* initially bare GaN(10-10), after adsorbing 9.1 HBr per nm², 0.99 nm² cell: r²SCAN+rVV10 (remark: a rebuilt layer, which a real surface needn't reach) mean Bader charge (added H bonded to 1 N) 0.41 e, mean H-N bond length (added H bonded to 1 N) 1.026 Å
* a-In–Ga–Zn–O with cation ratio In:Ga:Zn = 5:1:6, O atom (bonded to 2 In and 2 Zn; 2.41 Å from the defect) at interstitial H (charge -1; as H on metal; nearest metals Zn at 1.6 Å, Zn at 1.9 Å, In at 2.0 Å, Zn at 2.2 Å and In at 3.4 Å): r2SCAN meta-GGA (remark: not checked against measurements; a learned potential made the glass; usually not the lowest form at this charge; without the cell's charged background, about 0.2 eV higher per unit of positive charge; with the core hole its sign may differ) initial-state O 1s binding-energy shift (relative to its element's mean in the defect-free film) -0.53 eV, initial-state O 1s binding-energy shift (relative to the same atom without the defect) -0.25 eV
* monoclinic HfO2 [P21/c, no. 14], F_i–Nb_Hf, charge -1, spin 1/2, about C1 symmetry, nucleus: Nb with 7 O at 2.02 to 2.35 Å and 1 F at 2.50 Å, part of the defect and with the most spin: HSE06 hybrid DFT (remark: transition-metal guests' couplings missed their lab check; much of the isotropic part may be the PAW potential's error; the PAW potential put a test molecule's isotropic part far off; the orbital term is left out, and may be large) isotropic ⁹³Nb hyperfine coupling a -296 MHz
* orthorhombic Si2Zr [Cmcm, no. 63], point defect Ru_Zr: RPBE on r²SCAN geometries (remark: not checked against measurements) solution energy (against bulk Ru and bulk Zr) 2.45 eV
* NiSi2, (375) surface, fluorite structure, unreconstructed, terrace ending in a whole Si-Ni-Si layer, vicinal to (111), second lowest-energy edge termination in PBEsol at midway chemical potentials, whose least coordinated atom is Si with 5 neighbours, stoichiometric: LDA on rescaled PBEsol geometries (remark: not checked against measurements) surface energy 1.52 J/m²
* a single Au adatom on TiN(111), with a full layer of F in the places of the next N: transition-state theory on r²SCAN+rVV10 (remark: this method missed its lab check on barriers; the adatom is metastable, as it's lower once it enters or rearranges the surface; a lower route may have been missed; an idealized termination; only a scale, as the barrier is under 3 kT) rate per path of hopping in the easiest direction (400 °C) 7.1e+10 s⁻¹
* Sr,Mo-codoped polar orthorhombic HfO2 (Pca2₁) with 6.25% Sr and 6.25% Mo on the cation sites, fully relaxed, one Hf28Sr2Mo2O64 special quasirandom structure (SQS), single-domain, x_1 along the long axis and x_3 along P, with P referenced to fluorite: DFT (PBEsol) (remark: not checked against measurements) elastic constant C44 80 GPa, elastic constant C55 75 GPa, elastic constant C66 111 GPa
* protolytic elimination of HF from WO(NH2)3F + NH3 to form WO(NH2)4 in the gas phase: transition-state theory with Eckart tunneling on PW6B95-D3(BJ)//ωB97X-D3(BJ) (remark: the same calculation in ωB97M-V missed its lab check on rates) log10 of the rate constant in cm³ molecule⁻¹ s⁻¹ (100 °C, high-pressure limit) -25.7, log10 of the rate constant in cm³ molecule⁻¹ s⁻¹ (200 °C, high-pressure limit) -22.5, log10 of the rate constant in cm³ molecule⁻¹ s⁻¹ (300 °C, high-pressure limit) -20.7, log10 of the rate constant in cm³ molecule⁻¹ s⁻¹ (400 °C, high-pressure limit) -19.5
* α-cristobalite SiO2(101) with 4.9 single silanols per nm², Al atom (bonded to 3 C, and to O of the surface) of intact adsorbed Al(iPr)3, coverage 0.61 per nm²: PBEsol ΔSCF on r²SCAN+rVV10 geometries (remark: not checked against measurements) core-level Al 2p3/2 binding-energy shift (relative to Al bonded to 3 C in gaseous Al(iPr)3) -1.37 eV
* gas-phase ligand-exchange pathway from Si(CH3)4 + SiH3N(CH3)2 to Si(CH3)3(N(CH3)2) + SiH3CH3: r²SCAN-D4//ωB97X-D3(BJ) (remark: not checked against measurements) reaction enthalpy at 298 K -7.1 kJ/mol
* AlN, Ca_Al–B_Al, charge +1, spin 1, about C1 symmetry, nucleus: Ca with 5 N at 2.18 to 2.92 Å, part of the defect, 2.92 Å from the atom with the most spin: HSE06 hybrid DFT quadrupole coupling eQVzz/h of ⁴³Ca -4.13 MHz, field-gradient asymmetry η 0.48, net spin on the atom (in its Voronoi cell) 0.048 electrons, net s spin on the atom (in its PAW sphere) 0.006 electrons, net p spin on the atom (in its PAW sphere) 0.011 electrons, net d spin on the atom (in its PAW sphere) 0.031 electrons
* Ga-doped antipolar orthorhombic Pbca ZrO2 with 12.5% Ga on the cation sites and 3.12% charge-compensating O vacancies on the O sites, +2% biaxial strain relative to the polar phase's (001) plane, lowest-energy orientation for this phase, one Zr28Ga4O62 SQS cell: HSE06 on r²SCAN+rVV10 geometries (remark: not checked against measurements) energy relative to the monoclinic film 107.4 meV per formula unit
* the gas-phase protolysis Al(CH3O)Cl2 + CH3OH → Al(CH3O)2Cl + HCl: r²SCAN-D4//ωB97X-D3(BJ) reaction enthalpy at 298 K 20.6 kJ/mol
* Ru diffusion along the Σ11 (113)[1-10] symmetric tilt grain boundary in fcc Ir: DFT (PBEsol) (remark: the same calculation in r2SCAN missed its lab check; not relaxed in its magnetic state) activation energy in the easiest direction minus the bulk's -1.91 eV, activation energy in the easiest direction minus the bulk's, plus the segregation energy -1.91 eV
* aqueous cleavage of the Si-O bond of Si(OH)3-OPO(OH)2 (a cluster model of phosphosilicate glass) by two HF, associative reaction path, 1 M etchant as a preformed complex, 3 added explicit waters: r²SCAN-D4/SMD//B3LYP-D4 (remark: this method missed its lab check) Gibbs energy barrier at 25 °C (largest rise from the reactants or any minimum reached first) 28.4 kJ/mol, log10 of the Eyring rate per bond in s⁻¹ (25 °C, 1 mol/L of preassociated etchant) 7.8
* cubic Nb [Im-3m, no. 229], free-standing wire, 1.54 nm across and running along [110],, 48-atom repeat unit: RPBE on rescaled r²SCAN geometries (remark: this method missed its lab check on elements' work functions) work function 3.62 eV
* first transition state in the aqueous cleavage of the Si-C bond of Si(OH)3-CH2F (a cluster model of a low-k film, as made or after a plasma) by HF, 3 further explicit waters, etchant at 1 mol/L, associative path; at this point: Si-F forms and H transfer: ωB97M-V/SMD//B3LYP-D4 Si-C Wiberg bond order (bond to the leaving group) 0.75, intrinsic atomic orbital charge on the central Si 1.82 e, intrinsic atomic orbital charge on the leaving C -0.38 e, Si-F Wiberg bond order (forming bond) 0.15
* rupture of the Si–N linkage of Si(NH2)2(OH)–NHSiH3 (a molecular model of silicon nitride) by H3PO4 and H3O⁺ acting together in water, associative reaction path, 1 M etchant as a preformed complex, 3 added explicit waters: LC-ωPBE-D3(BJ)/SMD//B3LYP-D4 (remark: this method missed its lab check) Gibbs energy of the reactant complex relative to the separated reactants (25 °C) -31.0 kJ/mol, Gibbs energy of the first transition state relative to the separated reactants (Si-O forms, 25 °C) -25.6 kJ/mol, Gibbs energy of the second transition state relative to the separated reactants (H transfer, 25 °C) -49.9 kJ/mol, Gibbs energy of the second intermediate relative to the separated reactants (adduct, 25 °C) -69.8 kJ/mol, Gibbs energy of the third transition state relative to the separated reactants (H transfer, 25 °C) -56.3 kJ/mol
* gaseous BCl(AsH3), name: (arsine)chloroboron: B2GP-PLYP-D3(BJ)//ωB97X-D3(BJ) (remark: not checked against measurements; the neutral has a lower form; this method's vertical and adiabatic electronic energies are in an impossible order, so at least one is poor) adiabatic electron affinity (the anion is rearranged) 3.18 eV
* TiO2 glass, reaction Ti-O + HCl → Ti-Cl + H-O of one molecule with one Ti-O bond, bond selected as typical, Ti–O distance 2.03 Å, first shell of 6 O for the attacked Ti and 3 Ti for the leaving O, Ti–O–Ti angles involving the bond 107°, 118°: r²SCAN+rVV10 (remark: this method missed its lab check on reaction energies; a learned potential made the glass; other bonds change too; the search is unsure in glasses with a metal; the molecule splits at another bond first) free energy of reaction (each gas at 1 bar, 25 °C) 1.85 eV, free energy of reaction (each gas at 1 bar, 400 °C) 2.47 eV, free energy of reaction (each gas at 1 bar, 900 °C) 3.28 eV
* cubic ordered AlSb0.75As0.25 [P-43m, no. 215], point defect C_Al, chemically ordered alloy: r²SCAN+rVV10 unpaired electrons (charge +1) 0.0, unpaired electrons (charge 0) 1, unpaired electrons (charge -1) 0.0, local moment on the C atom (charge 0, in its PAW sphere) 0.12 μB
* TeZn, point defect H_i, M_tot = 1 μ_B at q = 0, M_tot = 0 μ_B at q = -1: r2SCAN meta-GGA (remark: one charge is never the lowest (negative U); one vibration describes it poorly; from an extrapolated curve; such values missed their lab check) Huang Rhys factor (charge 0, from the geometry of charge -1) 58
* Si–H bond cleavage in SiH(OH)2-H by F⁻ in aqueous solution, associative pathway, 3 additional explicit waters, etchant concentration 1 mol/L: r²SCAN-D4/SMD//B3LYP-D4 (remark: this method missed its lab check) Gibbs energy of the reactant complex relative to the separated reactants (25 °C) 6.9 kJ/mol, Gibbs energy of the first transition state relative to the separated reactants (Si-F forms, 25 °C) 38.2 kJ/mol, Gibbs energy of the first intermediate relative to the separated reactants (adduct, 25 °C) 27.1 kJ/mol, Gibbs energy of the second transition state relative to the separated reactants (Si-H breaks, 25 °C) 57.1 kJ/mol, Gibbs energy of the second intermediate relative to the separated reactants (with the bond broken and a new group on the center, 25 °C) 29.9 kJ/mol, Gibbs energy of the product complex relative to the separated reactants (25 °C) -73.6 kJ/mol
* zinc-blende InP [F-43m], N on P's site next to a vacancy of P, charge -1, C1 symmetry: RPBE at r²SCAN's lattice mean distance from N to 4 In neighbours (for the defect's N, 64-site cell, one k-point) 2.257 Å
* Al(C2H5)2(dmap) adsorbed on Al-terminated NiAl(100), dmap: 1-dimethylamino-2-propoxide: detailed balance with unit sticking on optB88-vdW//rev-vdW-DF2 (remark: the same calculation in rev-vdW-DF2 missed its lab check on binding energies) log10 of the desorption rate constant in s⁻¹ (200 °C) -5.7, log10 of the desorption rate constant in s⁻¹ (300 °C) -1.3, log10 of the desorption rate constant in s⁻¹ (400 °C) 1.7
* 4H-CSi [P63mc, no. 186], defect pair of a vanadium dopant on a silicon site and a boron dopant on a silicon site, 4H polytype, charge -1, spin 1/2, on the hexagonal site of Si and the quasi-cubic site of Si, about C1 symmetry, nucleus: Si with 4 C at 1.85 to 1.89 Å, 3.11 Å from the atom with the most spin: PBEsol on HSE06 geometries net spin on the atom (in its Voronoi cell) 0.014 electrons
* reaction of SiF3–NHBH2 (model compound for SiBN) with HF and the H3O⁺ ion that cleaves the Si–N linkage in water, associative reaction path, 1 M etchant as a preformed complex, 3 added explicit waters: DLPNO-CCSD(T)/CBS//B3LYP-D4 plus ωB97M-V/SMD solvation (remark: this method missed its lab check; the change with temperature is unreliable; ωB97M-V's Si-N barriers are far below those from measured etch rates) log10 of the Eyring rate per bond in s⁻¹ (80 °C, 1 mol/L of preassociated etchant) 2.6
* amorphous Ga-Zn-O with Ga:Zn = 1:2, O atom (neighbours Ga at 1.83 Å (which has 4 O), Zn at 1.88 Å (4 O), Zn at 1.92 Å (4 O); 3.75 Å from the defect) at an O vacancy (charge +2; the missing O was bonded to 1 Ga and 2 Zn; nearest metals Zn at 2.4 Å, Ga at 2.4 Å, Zn at 3.0 Å, Zn at 3.2 Å and Zn at 3.5 Å), 1 eV line broadening, absolute energy scale set by the measured peak of ZnO: r²SCAN with half a core hole (remark: not checked against measurements; a learned potential made the glass) peak cross-section of the O K-edge absorption (1st of 3 peaks) 1.30 Mb, peak cross-section of the O K-edge absorption (2nd of 3 peaks) 0.97 Mb, peak cross-section of the O K-edge absorption (3rd of 3 peaks) 0.52 Mb
* the reaction Si3H8* → SiH3SiH2* + SiH3* on Si-terminated Mo3Si(110) precovered with 8.9 Si per nm², 1.35 nm² cell: harmonic transition-state theory on RPBE//rev-vdW-DF2 log10 of the backward rate constant in s⁻¹ (300 °C, per site at unit coverages) -5.9, log10 of the reaction probability per collision from the gas (300 °C) -15.3
* cubic CHf [Fm-3m, no. 225], Cl at a vacancy trap on the Hf sublattice, Cl at Hf vacancy, 5 Hf and 5 C neighbours, host C displaced off lattice sites, vacancy formation included, Cl from HCl releasing H2, elemental Hf reference: r²SCAN+rVV10 on rescaled r²SCAN geometries (remark: not checked against measurements) solution energy (without zero-point energy) 7.96 eV, solution energy (with zero-point energy from r2SCAN) 7.96 eV
* diamond(100)-(2×1), with one H on each dimer atom, after replacing 7.9 H per nm² by Cl, in-plane supercell area: 1.01 nm2: r²SCAN+rVV10 (remark: this method missed its lab check on level shifts) highest occupied level of the slab's upper half (relative to vacuum) -6.58 eV, lowest unoccupied level of the slab's upper half (relative to vacuum) -1.58 eV
* clean Si(111) 2×2 adatom reconstruction, band of the bend of SiH bonded to two Cl and Si (the higher in wavenumber of 2 such; one mode per cell) at the reacting site after the step SiH2Cl2(g) → SiHCl2* + H* (at an adatom and the nearest rest atom (bare Si and bare Si)), slab model with a cell area of 1.5 nm²: r²SCAN+rVV10 (remark: the product may have lower forms) harmonic wavenumber 776 cm-1